Computed values

With r²SCAN, we obtain for CuGaTeS [Cc] (remark: signs depend on the cell's orientation) a Pockels coefficient (r62) of 1.05 pm/V, a Pockels coefficient (r11) of 1.02 pm/V, a Pockels coefficient (r21) of 0.67 pm/V and a Pockels coefficient (r33) of -0.29 pm/V.
With r2SCAN and r2SCAN+rVV10, we obtain for Ge2O3(SO4) [Pmn21] (remark: signs depend on the cell's orientation) a Pockels coefficient (r33) of 2.87 pm/V, a Pockels coefficient (r23) of -2.15 pm/V, a Pockels coefficient (r51) of 0.99 pm/V, a Pockels coefficient (r42) of -0.81 pm/V and a Pockels coefficient (r13) of 0.73 pm/V.
With r²SCAN, we obtain for La2Si2O7 [P1] (remark: signs depend on the cell's orientation) a Pockels coefficient (r12) of 0.55 pm/V, a Pockels coefficient (r31) of 0.43 pm/V, a Pockels coefficient (r53) of 0.35 pm/V, a Pockels coefficient (r32) of 0.34 pm/V, a Pockels coefficient (r61) of 0.20 pm/V and a Pockels coefficient (r63) of 0.19 pm/V.
Calculations on La2MgO2Se2 [P-4m2] with r²SCAN (remark: signs depend on the cell's orientation) yield a Pockels coefficient (r51) of -0.11 pm/V and a Pockels coefficient (r13) of 0.06 pm/V.
Calculations on Zr2ON2 [P1] with r²SCAN (remark: signs depend on the cell's orientation) yield a Pockels coefficient (r51) of -0.15 pm/V, a Pockels coefficient (r63) of -0.13 pm/V, a Pockels coefficient (r41) of -0.12 pm/V, a Pockels coefficient (r13) of -0.08 pm/V, a Pockels coefficient (r42) of -0.08 pm/V and a Pockels coefficient (r61) of -0.04 pm/V.
Calculations on K3B3O4(OH)4·2H2O [Cmc2_1] with r²SCAN (remark: signs depend on the cell's orientation) yield a Pockels coefficient (r33) of -1.40 pm/V, a Pockels coefficient (r42) of 0.82 pm/V, a Pockels coefficient (r23) of 0.56 pm/V, a Pockels coefficient (r13) of 0.52 pm/V and a Pockels coefficient (r51) of 0.10 pm/V.
Calculations on CaNbO2N [Pmc2_1] with r²SCAN (remark: signs depend on the cell's orientation) yield a Pockels coefficient (r33) of 35.3 pm/V, a Pockels coefficient (r51) of 13.6 pm/V, a Pockels coefficient (r42) of 12.5 pm/V, a Pockels coefficient (r23) of 11.2 pm/V and a Pockels coefficient (r13) of 10.7 pm/V.
Calculations on ordered GaAs0.25P0.75 [P-43m] with r²SCAN (remark: signs depend on the cell's orientation) yield a Pockels coefficient (r41) of 1.56 pm/V.
With r²SCAN, we obtain for AgHgAsS3 [Cc] (remark: signs depend on the cell's orientation) a Pockels coefficient (r13) of -14.7 pm/V, a Pockels coefficient (r11) of -7.37 pm/V, a Pockels coefficient (r51) of -7.23 pm/V, a Pockels coefficient (r21) of 5.12 pm/V, a Pockels coefficient (r53) of -5.10 pm/V and a Pockels coefficient (r62) of 4.53 pm/V.
With r²SCAN, we obtain for junitoite (CaZn2Si2O7·H2O) (remark: signs depend on the cell's orientation) a Pockels coefficient (r13) of -0.70 pm/V, a Pockels coefficient (r42) of 0.37 pm/V, a Pockels coefficient (r33) of -0.15 pm/V, a Pockels coefficient (r23) of -0.06 pm/V and a Pockels coefficient (r51) of 0.05 pm/V.
Calculations on CdBeS2 [I-42d] with r²SCAN (remark: signs depend on the cell's orientation) yield a Pockels coefficient (r63) of -2.11 pm/V and a Pockels coefficient (r41) of -1.44 pm/V.
With r²SCAN, we obtain for Lu3TaO7 [C222_1] (remark: signs depend on the cell's orientation) a Pockels coefficient (r41) of 0.77 pm/V, a Pockels coefficient (r63) of -0.69 pm/V and a Pockels coefficient (r52) of 0.08 pm/V.